DFT results

PBEsol gives Sr3Pb3Sn2O2 (R-3m) (2 + 2 superlattice) a formation energy of -0.98 eV atom⁻¹.
PBEsol predicts that Ir1 Ni1 Si3 V1 (R3m) has a formation energy of -0.51 eV atom⁻¹.
HSE06 predicts that Au1 Ba1 Cd1 Mg2 (I4mm) has a formation energy of -0.39 eV atom⁻¹.
BEEF-vdW predicts that Sr2Ca2NiCo3 (Pmm2) (1 + 1 superlattice) (remark: doubtful: it includes the strain energy of another functional's geometry) has a formation energy of 0.16 eV atom⁻¹.